{"compound": "hafnon (hafnium silicate)", "system": "oxygen–silicon divacancy, charge -3, spin 1/2, about Cs symmetry, nucleus: O with 1 Si at 1.62 Å and 2 Hf at 2.14 to 2.24 Å, 2.14 Å from the atom with the most spin", "method": "r2SCAN on HSE06 geometries", "net spin on the atom (in its Voronoi cell) [electrons]": 0.018}
{"compound": "single gas-phase pair of neutral Ga and Tc atoms", "system": "screened-to-unscreened ratio of the internuclear potential, for the lowest state found", "method": "scalar-relativistic r2SCAN", "remark": "not checked against measurements; r2SCAN's free Tc atom has a configuration that isn't the lowest in CCSD(T)", "screening function (1.6 Å apart)": 0.000680, "screening function (1.8 Å apart)": 0.000139, "screening function (2 Å apart)": -0.000125, "screening function (2.2 Å apart)": -0.000235}
{"compound": "Al2NiSc", "space_group": "#63", "system": "no grain boundaries, completely diffuse surface scattering, orientation average", "method": "PBEsol + a Boltzmann size-effect model", "remark": "not checked against measurements; its bulk resistivity comes from a calculation that missed its lab check", "square-wire resistivity at 295 K (5 nm wide) [μΩ cm]": 57.3, "square-wire resistivity at 295 K (10 nm wide) [μΩ cm]": 38.6, "square-wire resistivity at 295 K (20 nm wide) [μΩ cm]": 29.2, "square-wire resistivity at 295 K (50 nm wide) [μΩ cm]": 23.8}
{"compound": "pristine (100) surface of TiN", "system": "reaction [C4H9S]* + MoOCl4 → Cl* + [C4H9S]MoOCl3* at a full inhibitor layer of butanethiol (bound by BuSH → C4H9S* + ½ H2; 5.6 per nm²), less one molecule per cell,, supercell area of 1.78 nm²", "method": "rev-vdW-DF2//r2SCAN+rVV10", "remark": "not checked against measurements; the reference layer relaxed to a lower form; the top may be a constrained point on the way into the layer", "transition-state energy (relative to the separated reactants) [eV]": -0.45}
{"compound": "gas-phase ion-pair formation e⁻ + AlMe(iBu) → Al(iBu)⁺ + CH3⁻ + e⁻", "method": "PBE0-D3(BJ)//ωB97X-D3(BJ)", "remark": "not checked against measurements", "thermochemical threshold energy at 0 K [eV]": 9.14}
{"compound": "SiH2(NHtBu)2 adsorbed on amorphous InGaZnO4 with 6.9 OH per nm²", "system": "associative (non-dissociative) adsorption at 0.43 nm⁻²", "method": "rev-vdW-DF2//r2SCAN+rVV10", "remark": "not checked against measurements; one small patch, and a learned potential made the glass; the surface is metastable, as it has a lower form; a bond of the surface opens", "adsorption energy (negative if bound) [eV]": -1.44}
{"compound": "Ga2O3 with an amorphous structure", "system": "Ga atom (bonded to 5 O; 3.60 Å from the defect) at interstitial H (charge +1; as a hydroxyl; nearest metals Ga at 2.5 Å, Ga at 2.6 Å, Ga at 2.6 Å, Ga at 3.2 Å and Ga at 3.3 Å)", "method": "r2SCAN", "remark": "not checked against measurements; a learned potential made the glass; without the cell's charged background, about 0.2 eV higher per unit of positive charge; with the core hole its sign may differ", "initial-state Ga 1s binding-energy shift (relative to its element's mean in the defect-free film) [eV]": -0.04, "initial-state Ga 1s binding-energy shift (relative to the same atom without the defect) [eV]": -0.02}
{"compound": "single gas-phase pair of neutral P and Ti atoms", "system": "unrestricted formalism, lowest electronic state obtained", "method": "scalar-relativistic MP2", "remark": "unlike r2SCAN's", "net number of unpaired spins (0.9 Å apart)": 1, "net number of unpaired spins (1.2 Å apart)": 3, "net number of unpaired spins (1.3 Å apart)": 1, "net number of unpaired spins (1.4 Å apart)": 1, "net number of unpaired spins (1.5 Å apart)": 1}